First-principles data

Calculations on Y on Zn's site in ZnTe (space group F-43m) with r2SCAN+rVV10 yield a closest yttrium–zinc distance, charge state -1 of 2.80 Å and a displacement of Y from the lattice site in charge state -1 of 0.33 Å.